Simulation summary

Within B3LYP-D4/C-PCM with no outer waters, the aqueous [MoO(O2)3]²⁻ ion (roughly pentagonal bipyramidal, singlet, ligand bound by 6 O; ligand, in any protonation state: peroxide) is found to have a highest ν_harm of 935 1/cm.
the aqueous [Hf(O2)(OH)4(H2O)]²⁻ ion (distorted pentagonal bipyramidal, singlet, ligand bound by 2 O; ligand, in any protonation state: peroxide) was studied in B3LYP-D4/C-PCM with no outer waters, where its highest ν_harm equals 3831 1/cm.
the dication [Co(CH4N2S)(H2O)5]²⁺ in water (octahedral, quartet, ligand bound by 1 S; ligand, in any protonation state: thiourea) was studied in B3LYP-D4/C-PCM with no outer waters, where its highest ν_harm equals 3828 1/cm.
Within B3LYP-D4/C-PCM with no outer waters, aqueous [Pb(H2O)6]²⁺ (distorted pentagonal pyramidal, singlet) is found to have a highest ν_harm of 3839 1/cm.
Within B3LYP-D4/C-PCM with no outer waters, [Y(C2O4)(H2O)7]⁺ dissolved in water (tricapped trigonal prismatic, singlet, ligand bound by 2 carboxyl O; ligand, in any protonation state: oxalate) is found to have a highest ν_harm of 3846 1/cm.
Within B3LYP-D4/C-PCM with no outer waters, CH2N4 in an aqueous medium (singlet, protonated at ring N; ligand, in any protonation state: tetrazolate) is found to have a highest ν_harm of 3568 1/cm.
Within B3LYP-D4/C-PCM with no outer waters, [Ga(C2H6O2)(H2O)4]³⁺(aq) (octahedral, singlet, ligand bound by 2 alcohol OH, protonated at coordinated alcohol O ×2; ligand, in any protonation state: ethylene glycol) is found to have a highest ν_harm of 3784 1/cm.
aqueous [Cu(OH)3(H2O)]⁻ (square planar, doublet) was studied in B3LYP-D4/C-PCM with no outer waters, where its highest ν_harm equals 3833 1/cm.
the dication [CeO(H2O)6]²⁺ in water (pentagonal-bipyramidal geometry, singlet state) was studied in B3LYP-D4/C-PCM with no outer waters, where its highest ν_harm equals 3834 1/cm.
aqueous-phase [SnCl2(OH)]− (TPY-3 geometry, singlet spin state) was studied in B3LYP-D4/C-PCM with no outer waters, where its highest ν_harm equals 3778 1/cm.
the water-solvated [Ir(NH3)4(H2O)2]⁴⁺ cation (oct., spin mult. 2) was studied in B3LYP-D4/C-PCM with no outer waters, where its highest ν_harm equals 3724 1/cm.
Within B3LYP-D4/C-PCM with no outer waters, the uncharged aqueous species [Ta(SO4)2(OH)(H2O)3] (dodecahedral, singlet, ligand bound by 4 sulfuryl O; ligand, in any protonation state: sulfate) is found to have a highest ν_harm of 3793 1/cm.
Within B3LYP-D4/C-PCM with no outer waters, [Co(NH2OH)(OH)(H2O)4]⁺ dissolved in water (octahedral, quartet, ligand bound by 1 amine N, protonated at O on N; ligand, in any protonation state: hydroxylamine) is found to have a highest ν_harm of 3832 1/cm.
Within B3LYP-D4/C-PCM with no outer waters, aqueous [Ga(C5H5N)(H2O)5]³⁺ (octahedral, singlet, ligand bound by 1 ring N; ligand, in any protonation state: pyridine) is found to have a highest ν_harm of 3789 1/cm.
Within B3LYP-D4/C-PCM with no outer waters, the aqueous [HfF6]²⁻ ion (singlet octahedral complex) is found to have a highest ν_harm of 547 1/cm.
Within B3LYP-D4/C-PCM with no outer waters, the dication [Au(C6H5N3)(OH)(H2O)2]²⁺ in water (square planar, singlet, ligand bound by 1 ring N, protonated at ring N; ligand, in any protonation state: benzotriazole) is found to have a highest ν_harm of 3738 1/cm.